First-principles data

r2SCAN+rVV10 with HSE06 band edges gives Si3Ge(112) [P-4m2] [diamond structure (110)]/silicon nitride (10-10) [P31c] a barrier height for holes going from Si3Ge to Si3N4 of 2.09 eV and a barrier height for electrons going from Si3N4 to Si3Ge of -3.22 eV. HSE06 with r2SCAN's spin-orbit shift predicts that an antimony triiodide/zirconium disulfide heterobilayer has a calculated band gap Eg of ZrS2 of 1.981 eV and a calculated band gap Eg of SbI3 of 2.416 eV. r2SCAN gives the Ag3Sn/SiGe(001) interface a specific interface energy γi of 0.75 J/m^2. r2SCAN+rVV10 with HSE06 band edges gives monolayer GaSe on VSe2 (remark: this method failed a lab check: a barrier's change between two contacts, against spectra) a ΦBn of 1.739 eV and a ΦBp of 1.249 eV. r2SCAN with HSE06 band edges predicts that HfRu on GaSb(001) (remark: this method failed its lab check) has a ΦBn of 0.38 eV and a ΦBp of 0.16 eV. r2SCAN predicts that the LaCu2/gallium phosphide (001) interface has a specific interface energy γi of -1.22 J/m^2. HSE06 + SOC gives In0.1875Al0.8125As0.5P0.5/In0.3125Al0.6875As0.3125P0.6875 on AlAs0.9375Sb0.0625(110) a barrier height for electrons going from In0.1875Al0.8125As0.5P0.5 to In0.3125Al0.6875As0.3125P0.6875 of -0.004 eV, a barrier height for holes going from In0.1875Al0.8125As0.5P0.5 to In0.3125Al0.6875As0.3125P0.6875 of 0.027 eV, a calculated band gap Eg of In0.1875Al0.8125As0.5P0.5 of 2.024 eV and a calculated band gap Eg of In0.3125Al0.6875As0.3125P0.6875 of 2.046 eV. r2SCAN+rVV10 predicts that Pnma SrRuO3(100) on P-43m Cu3TaS4(110) has a minimum distance across the interface d_min of 1.87 angstrom and an interface dipole potential of -1.13 eV.